SnGe4Si (C2, #5) | mBJ | electron effective mass: 0.11 m0
Pt2ZrTiS8, 2D sheet, constrained to the Hf2ZrTiS8 lattice | DFT (PBEsol) | mh* (harmonic average over directions): 0.316 m0
ZrHfS4 (P-4m2, #115) | PW91 | formation energy per atom: -1.4 eV per atom
CdCoAl4 (Pmma, #51) | DFT (r2SCAN) | near-Fermi-level density of states (DOS, window half-width ≈ 0.4 eV): 0.322 states/eV per atom
Al4SbPAs2 (Pm, #6), uniaxially strained by +1.5% along [001], zero transverse strain | PET-MAD-S 1.6 (machine-learned potential) | min. optical phonon freq. at Γ (imag. as negative): 60.47 cm-1
GaNbCS (R3m, #160) | PET-OMat-S (machine-learned potential) | average volume per atom: 14 Å^3/atom
GaAlSb2 (P3m1, #156) | DFT (PBEsol) | Debye temperature from elastic wave velocities: 264.2 K
NbSeTe (P-6m2) | r²SCAN+rVV10 | near-Fermi-level density of states (DOS, window half-width ≈ 0.2 eV): 1.015 states/eV per atom